Simulation summary

According to r²SCAN+rVV10, the band of the Ge-H stretch of GeH2 bonded to two Si (the lower in wavenumber of 2 such; one mode per cell) at the reacting site before the step Cl* + H* → HCl(g) (with one atom from each of two neighbouring top atoms that aren't dimerised (SiH-Cl and GeH-H); each site atom also has an outer H) on Si(001)-2×1 with adsorbed H on all spectator sites (in-plane cell area of 2.4 nm²) has a harmonic wavenumber of 2083 cm-1, an anharmonic wavenumber (Morse estimate) of 2003 cm-1 and a harmonic wavenumber with D in place of H of 1481 cm-1.

According to r²SCAN+rVV10, the band of the Si-N stretch of NH2 bonded to Mo and Si (mixed with the motion of the slab's own bonds; one mode per cell) at the reacting site after the step Mo(CO)6 → Mo(CO)5* + CO on β-Si3N4(0001) surface terminated with 6.0 NH2 and 6.0 NH per nm² (in-plane cell area of 1.5 nm²) (remark: such values missed their lab check in r2SCAN+rVV10; the product may have lower forms) has a harmonic wavenumber of 786 cm-1.

According to DFT-PBEsol, the band of the rock of NH2 bonded to Hf and N (mixed with the twist of NH2 bonded to Hf and N; one mode per cell) at the reacting site after the step O-HfCl3* + N2H4 → O-HfCl2(NHNH2)* + HCl (earlier: HfCl4 binds at O-H and loses Cl as HCl) on OH-terminated α-cristobalite SiO2(101) with 4.9 single Si-OH groups per nm² (in-plane cell area of 1.6 nm²) (remark: such values missed their lab check in r2SCAN+rVV10; the product may have lower forms) has a harmonic wavenumber of 576 cm-1.

According to PBEsol at r²SCAN's lattice, a phosphorus antisite on the indium site (P_{In}) in zincblende InP [F-43m, no. 216] (charge +2, Td symmetry, local vibrational mode: the highest of 2 found about its light atoms, 3-fold degenerate) (remark: further local modes may be missing) has a harmonic wavenumber (64-site cell, one k-point) of 373 cm-1.

According to PBEsol at r²SCAN's lattice, hydrogen at an interstitial site neighboring substitutional lanthanum on the aluminum site (H_{i}–La_{Al}) in corundum (Al2O3) (charge +1, C1 symmetry, local vibrational mode: the 2nd highest of 2, a bend or wag of H across its bond to O) has a harmonic wavenumber of 1217 cm-1.

At the DFT (r2SCAN) level, hydrogen at an interstitial site neighboring substitutional chlorine on the sulfur site (H_{i}–Cl_{S}) in molybdenite (MoS2) [P6_3/mmc, no. 194] (2H polytype, at the measured lattice, charge 0, Cs symmetry, local vibrational mode: the 2nd highest of 5, a bend or wag of H across its bonds to Mo and Cl) shows a harmonic wavenumber of 738 cm-1 and a harmonic wavenumber (D in place of the defect's H) of 539 cm-1.

At the RPBE at r²SCAN's lattice level, Cl on C's site next to Si on C's site in 4H-SiC [P63mc] (4H polytype, charge +3, C1 symmetry, local vibrational mode: the highest of 2, in a phonon gap) (remark: its lab check passed, but had no case like this) shows a harmonic wavenumber of 685 cm-1.

According to PBEsol at r²SCAN's lattice, hydrogen at an interstitial site neighboring substitutional iron on the gallium site (H_{i}–Fe_{Ga}) in hexagonal GaN (charge +1, C3v symmetry, local vibrational mode: the highest of 3, mainly a stretch of N-H) has a harmonic wavenumber of 3271 cm-1.

At the rev-vdW-DF2 level, the band of the O-H stretch of hydrogen-bonded OH bonded to Ga (2 modes per cell) on hydroxylated β-Ga2O3(010) (5.8 terminal OH/nm², 5.8 bridging OH/nm²) (in-plane cell area of 1.4 nm²) (remark: such values missed their lab check in r2SCAN+rVV10) shows a harmonic wavenumber (intensity-weighted mean) of 3391 cm-1.

According to PBEsol at r²SCAN's lattice, F on O's site next to N on O's site in Si2N2O [Cmc21] (charge 0, Cs symmetry, local vibrational mode: the highest of 2, an asymmetric Si-N-Si stretch) (remark: its lab check passed, but had no case like this) has a harmonic wavenumber of 1289 cm-1.

According to DFT (r2SCAN), hydrogen at an interstitial site neighboring substitutional carbon on the oxygen site (H_{i}–C_{O}) in ferroelectric orthorhombic HfO2 (charge -1, at a 4-fold site of O, C1 symmetry, local vibrational mode: the highest of 3, mainly a stretch of C-H) has a harmonic wavenumber of 2983 cm-1, a harmonic wavenumber (D in place of the defect's H) of 2193 cm-1 and a harmonic wavenumber (¹³C in place of ¹²C at the defect's C) of 2975 cm-1.

According to DFT-PBEsol, the band of the O-H stretch of OH bonded to two Zr (the lower in wavenumber of 2 such; one mode per cell) at the reacting site after the step O-H* + HfCl4 → O-HfCl3* + HCl on OH-terminated monoclinic ZrO2(-111) (4.5 bridging OH nm⁻²) (in-plane cell area of 1.3 nm²) (remark: such values missed their lab check in r2SCAN+rVV10; the product may have lower forms) has a harmonic wavenumber of 3598 cm-1.